Task: estimate the HSE06 result for the Hf_Cd defect in hexagonal CdS (μi = μi(pure element) for every species) (remark: a hybrid suits this metal reservoir poorly; not checked against measurements).
Answer: formation energy with Fermi level in mid gap -2.04 eV, most stable charge with Fermi level in mid gap 2 e and formation energy with Fermi level at valence band top (charge +2) -4.26 eV

Q: What does r²SCAN with HSE06 band edges give for the Alᵢ defect in ordered Ge₀.₂₅Si₀.₇₅ (space group P4̄m2, No. 115) (ordered compound, μi set to the pure elements) (remark: a lower state may be missing; not checked against measurements)?
A: The formation energy with Fermi level in mid gap is 2.71 eV and the most stable charge with Fermi level in mid gap is 1 e.

Task: estimate the r²SCAN+rVV10 with HSE06 band edges result for Ge on Se's site in monoclinic As2Se3 (space group P21/c) (on the 4e site with 2 As neighbours at a mean 2.43 Å, with the pure elements as reservoirs) (remark: not checked against measurements).
Answer: formation energy with Fermi level in mid gap 1.65 eV and most stable charge with Fermi level in mid gap 0.00 e

Task: estimate the HSE06 result for the Agᵢ defect in O₂Zr (space group P4₂/nmc, No. 137) (μi = μi(pure element) for every species) (remark: a lower state may be missing; not checked against measurements).
Answer: formation energy with Fermi level in mid gap 4.77 eV, most stable charge with Fermi level in mid gap 1 e, formation energy with Fermi level at valence band top (charge +4) -1.74 eV, formation energy with Fermi level at valence band top (charge +3) -0.93 eV, formation energy with Fermi level at valence band top (charge +1) 1.90 eV and formation energy with Fermi level at valence band top (charge -1) 12.10 eV

Task: estimate the rev-vdW-DF2 with HSE06 band edges result for P on Si's site in alpha-quartz SiO2 (space group P3221) (with the pure elements as reservoirs) (remark: not checked against measurements).
Answer: formation energy with Fermi level in mid gap 2.89 eV and most stable charge with Fermi level in mid gap 1 e

Task: estimate the rev-vdW-DF2 with HSE06 band edges result for Mg on Sb's site in rhombohedral Sb2Te3 (space group R-3m) (with the pure elements as reservoirs) (remark: an unsure finite-size correction; not checked against measurements).
Answer: formation energy with Fermi level in mid gap -1.61 eV and most stable charge with Fermi level in mid gap -1 e

Q: What does rev-vdW-DF2 with HSE06 band edges give for the Li_Ga defect in CuAu-I Ga₀.₅Al₀.₅As (ordered compound, μi set to the pure elements) (remark: not checked against measurements)?
A: The formation energy with Fermi level in mid gap is 0.60 eV and the most stable charge with Fermi level in mid gap is -2 e.

Task: estimate the r²SCAN+rVV10 with HSE06 band edges result for interstitial Au in 2H-WSe2 (space group P63/mmc) (with the pure elements as reservoirs) (remark: a lower state may be missing; not checked against measurements).
Answer: formation energy with Fermi level in mid gap 2.94 eV and most stable charge with Fermi level in mid gap 1 e

Q: What does HSE06 give for Cl on O's site in cubic Sc2O3 (space group Ia-3) (with the pure elements as reservoirs) (remark: not checked against measurements)?
A: The formation energy with Fermi level in mid gap is 3.26 eV, the most stable charge with Fermi level in mid gap is 1 e, the formation energy with Fermi level at valence band top (charge +1) is 0.40 eV, the formation energy with Fermi level at valence band top (charge 0) is 5.47 eV and the formation energy with Fermi level at valence band top (charge -1) is 10.81 eV.

Q: What does rev-vdW-DF2 with HSE06 band edges give for the C_In defect in ordered In₀.₇₅Al₀.₂₅As (space group P4̄3m, No. 215) (ordered compound, μi set to the pure elements) (remark: not checked against measurements)?
A: The formation energy with Fermi level in mid gap is 3.92 eV and the most stable charge with Fermi level in mid gap is 1 e.

Q: What does rev-vdW-DF2 with HSE06 band edges give for the Moᵢ defect in B20 RuSi (μi = μi(pure element) for every species) (remark: an unsure finite-size correction; a lower state may be missing; not checked against measurements)?
A: The formation energy with Fermi level in mid gap is 6.75 eV and the most stable charge with Fermi level in mid gap is 2 e.

Task: estimate the HSE06 result for the F_P defect in GaP (μi = μi(pure element) for every species) (remark: not checked against measurements).
Answer: formation energy with Fermi level in mid gap -0.47 eV, most stable charge with Fermi level in mid gap 0.00 e, formation energy with Fermi level at valence band top (charge +2) -2.08 eV and formation energy with Fermi level at valence band top (charge 0) -0.47 eV

Task: estimate the r²SCAN with HSE06 band edges result for the Wᵢ defect in zinc-blende AsB (μi = μi(pure element) for every species) (remark: a lower state may be missing; not checked against measurements).
Answer: formation energy with Fermi level in mid gap 6.42 eV and most stable charge with Fermi level in mid gap 0.00 e

Task: estimate the r²SCAN+rVV10 with HSE06 band edges result for Sb on In's site in zinc-blende InP (space group F-43m) (with the pure elements as reservoirs) (remark: not checked against measurements).
Answer: formation energy with Fermi level in mid gap 2.01 eV and most stable charge with Fermi level in mid gap 2 e

Task: estimate the r²SCAN with HSE06 band edges result for the W_Nb defect in ferroelectric LiNbO₃ (space group R3c, No. 161) (μi = μi(pure element) for every species) (remark: not checked against measurements).
Answer: formation energy with Fermi level in mid gap 1.10 eV and most stable charge with Fermi level in mid gap 1 e

Q: What does HSE06 give for the Tiᵢ defect in MgO (μi = μi(pure element) for every species) (remark: a lower state may be missing; a hybrid suits this metal reservoir poorly; not checked against measurements)?
A: The formation energy with Fermi level in mid gap is 6.67 eV, the most stable charge with Fermi level in mid gap is 3 e, the formation energy with Fermi level at valence band top (charge +3) is -3.14 eV, the formation energy with Fermi level at valence band top (charge +2) is 1.01 eV, the formation energy with Fermi level at valence band top (charge +1) is 5.94 eV and the formation energy with Fermi level at valence band top (charge 0) is 12.15 eV.

Q: What does rev-vdW-DF2 with HSE06 band edges give for the H_Ge defect in zinc-blende Ge₀.₅Si₀.₅ (space group F4̄3m, No. 216) (μi = μi(pure element) for every species) (remark: not checked against measurements)?
A: The formation energy with Fermi level in mid gap is 2.49 eV and the most stable charge with Fermi level in mid gap is -1 e.

Task: estimate the HSE06 result for the Cu_Si defect in 3C-CSi (μi = μi(pure element) for every species) (remark: not checked against measurements).
Answer: formation energy with Fermi level in mid gap 5.73 eV, most stable charge with Fermi level in mid gap 0.00 e, formation energy with Fermi level at valence band top (charge +1) 5.54 eV, formation energy with Fermi level at valence band top (charge 0) 5.73 eV, formation energy with Fermi level at valence band top (charge -1) 7.11 eV and formation energy with Fermi level at valence band top (charge -2) 9.05 eV

Task: estimate the r²SCAN with HSE06 band edges result for the S_Si defect in Si (μi = μi(pure element) for every species) (remark: not checked against measurements).
Answer: formation energy with Fermi level in mid gap 1.21 eV and most stable charge with Fermi level in mid gap 1 e

Q: What does r²SCAN with HSE06 band edges give for the Ni_Al defect in ordered Sc₀.₁₂₅Al₀.₈₇₅N (space group Cm, No. 8) (chemically ordered alloy, 2a site, 4 N neighbors, mean bond length 1.91 Å, elemental reservoirs) (remark: not checked against measurements)?
A: The formation energy with Fermi level in mid gap is 4.65 eV and the most stable charge with Fermi level in mid gap is -1 e.

Q: What does rev-vdW-DF2 with HSE06 band edges give for the Fᵢ defect in 2H-MoS₂ (space group P6₃/mmc, No. 194) (μi = μi(pure element) for every species) (remark: a lower state may be missing; not checked against measurements)?
A: The formation energy with Fermi level in mid gap is -1.01 eV and the most stable charge with Fermi level in mid gap is -1 e.

Task: estimate the rev-vdW-DF2 with HSE06 band edges result for Er on Ga's site in zinc-blende GaAs (space group F-43m) (with the pure elements as reservoirs) (remark: the guest's 4f shell is frozen; not checked against measurements).
Answer: formation energy with Fermi level in mid gap -0.01 eV and most stable charge with Fermi level in mid gap 0.00 e

Q: What does rev-vdW-DF2 with HSE06 band edges give for the Mgᵢ defect in tungstenite (S₂W) (space group P6₃/mmc, No. 194) (μi = μi(pure element) for every species) (remark: a lower state may be missing; not checked against measurements)?
A: The formation energy with Fermi level in mid gap is 0.59 eV and the most stable charge with Fermi level in mid gap is 2 e.

Task: estimate the rev-vdW-DF2 with HSE06 band edges result for the Se_O defect in hexagonal La₂O₃ (space group P3̄m1, No. 164) (Wyckoff 1a site with 6 La + 6 O neighbours, mean distance 2.94 Å, chemical potentials set to the elemental phases) (remark: not checked against measurements).
Answer: formation energy with Fermi level in mid gap 3.35 eV and most stable charge with Fermi level in mid gap 0.00 e